DFT results

Compound & Symmetry & Functional & Refractive index in the long-wavelength limit & Electronic dielectric constant & Refractive index n (λ = 589 nm) & Δn (long-wavelength limit) & Δn at 589 nm & Abbe number \\
\hline
tetragonal CsRb2ZnCl5 & I4/mcm, tetragonal & r2SCAN+rVV10 shifted to the HSE06 gap & 1.64 & 2.70 & 1.66 & 0.008 & 0.009 & 50 \\
monoclinic Y2MgMnO6 & C2/m, monoclinic & r2SCAN+U shifted to the HSE06 gap & 2.13 & 4.53 & 2.19 & 0.037 & 0.038 & 25 \\